SrGaB2S6 (R-3) | SevenNet-0 (machine-learned potential) | formation energy: -0.70 eV per atom